DFT results

When the gas-phase abstraction Ru(MeCp)2 + CH3 → Ru(cyclo[C(CH2)CHCHCHCH])(MeCp) + CH4 is calculated with r2SCAN-D4//ωB97X-D3(BJ) (remark: the same calculation in ωB97M-V missed its lab check on activation energies), the activation enthalpy ΔH‡ at 298 K for the doublet pathway from isolated reactants is 23.7 kJ mol⁻¹.

When the gas-phase formation of W(NH₂)₄Br and HBr from W(NH₂)₃Br₂ and NH₃ by protonolysis is calculated with PBE0-D3(BJ)//ωB97X-D3(BJ) (remark: the same calculation in ωB97M-V missed its lab check on activation energies; the saddle lies below the separated products; strong spin-orbit coupling is left out), the activation enthalpy ΔH‡ at 298 K for the doublet pathway from isolated reactants is 31.8 kJ mol⁻¹.

We ran PBE0-D3(BJ)//ωB97X-D3(BJ) on the gas-phase protolysis WH2Cp2 + CH3CH2OH → WH(CH3CH2O)Cp2 + H2 (remark: the same calculation in ωB97M-V missed its lab check on activation energies) and found that its enthalpy of activation at 298 K (singlet pathway, from separated reactants) is 219.2 kJ mol⁻¹.

We ran PBE0-D3(BJ)//ωB97X-D3(BJ) on the gas-phase formation of SiHBrCl₂ and H₂ from SiH₂Cl₂ and HBr by protonolysis (remark: the same calculation in ωB97M-V missed its lab check on activation energies) and found that its enthalpy of activation at 298 K (singlet pathway, from separated reactants) is 130.5 kJ mol⁻¹.